First-principles data

Compound, Space group, Theory, "⟨d_NN⟩ (Hf site, 3-fold coordination) [Å]"
MgHf₂N, C2/m, r2SCAN meta-GGA, 2.230